RPBE on rescaled r2SCAN geometries predicts that a free-standing 0.57 nm thick (001) film of TaP in I41md (4 atomic layers, unlike faces with the top one Ta-terminated, with 9 H atoms/nm² adsorbed in an ordered layer on the top face) (remark: this method missed its lab check on elements' work functions; the relaxation wasn't fully converged) has a mean work function φ (upper and lower surfaces) of 5.12 eV. ωB97M-V/SMD//B3LYP-D4 predicts that the breaking of the Si-O bond in a cluster model of SiO2, SiF3-OSi(OH)3, on reaction with OH⁻ in the aqueous phase (with 2 extra explicit water molecules and 1 M etchant, via an associative route) (remark: this method missed its lab check; the change with temperature is unreliable) has a Gibbs energy of activation at 80 °C taken as the largest increase from the reactants or any preceding minimum of 76.0 kJ mol⁻¹ and a log₁₀(k_TST/s⁻¹) per bond (80 °C, [etchant] = 1 M) of 1.6. r2SCAN on HSE06 geometries predicts that the point defect Os(In) in c-indium oxide (charge +2, spin 3/2, on the In site with 6 O at a mean 2.18 Å, about S6 symmetry, nucleus: O with 1 Os at 1.97 Å and 3 In at 2.24 to 2.33 Å, 1.97 Å from the atom with the most spin, mean of 6 alike) (remark: in a test radical the isotropic part was over 25% off the all-electron value) has an isotropic ¹⁷O HFCC of -5.60 MHz and an axial component of the ¹⁷O hyperfine tensor, (A∥ − A_iso)/2 of 2.76 MHz. DD-RSH-CAM predicts that the point defect Ba(Al) in ordered AlSb0.75As0.25 in P-43m, no. 215 (alloy with an ordered atomic arrangement) (remark: a charge may not be stable; this method missed its lab check) has a most positive stable charge state of 1 e. LAK on r2SCAN geometries gives Nb-doped α-Ga2O3 (R-3c) with 6.25% of the Ga sites substituted (2.6×10²¹ cm⁻³) (periodic neutral impurities, r2SCAN lattice of the undoped host, spin-orbit coupling neglected) (remark: not checked against measurements) a band centre of the majority-spin Nb d states in the conduction band above the VBM of 5.12 eV, a bottom of the majority-spin Nb d level in the conduction band, above the valence band edge of 5.01 eV, an upper band edge of the majority-channel Nb d states in the conduction band relative to the VBM of 5.22 eV, a fractional occupation of the majority-spin Nb d level in the CB of 0.0 % and a Nb weight of the majority-spin Nb d level in the conduction band of 79 %. ωB97M-V/C-PCM//B3LYP-D4 gives the reaction of the F⁻ anion with Zr(OH)3–OZr(OH)3 (model compound for ZrO2) that cleaves the Zr–O linkage in water (1 additional explicit water molecule(s), 1 M etchant, pathway starting with coordination of the new group to the metal) (remark: this method missed its lab check; the metal has fewer neighbors than in many solids, so may react far more easily than its film; the metal may hold too few waters; with so few waters the barrier may be far off; ωB97M-V's barriers on metals are below measured ones; forms with a further bridge, which can be much lower, were left out) a Gibbs energy of activation at 25 °C taken as the largest increase from the reactants or any preceding minimum of 74.8 kJ mol⁻¹ and a log₁₀(k_TST/s⁻¹) per bond (25 °C, [etchant] = 1 M) of -0.3. RPBE//rev-vdW-DF2 predicts that the reaction CF4* → CF3* + F* on Co(0001) has an activation energy from the adsorbed reactant of 1.71 eV and an ETS relative to the gas-phase reactant of 1.76 eV. transition-state theory on r2SCAN+rVV10 predicts that a lone Bi adatom at a step of Au(100) whose edge runs along a close-packed row (remark: this method missed its lab check on barriers) has a k_terrace per path for hopping (T = 25 °C) of 0.017 s⁻¹, a k_terrace per path for hopping (T = 100 °C) of 11 s⁻¹, a k_terrace per path for hopping (T = 250 °C) of 17000 s⁻¹ and a k_terrace per path for hopping (T = 400 °C) of 1e+06 s⁻¹.